* strontium tin oxide Sr3Sn2O7 in #63, (100) slab: r2SCAN ionization potential (IP) 4.50 eV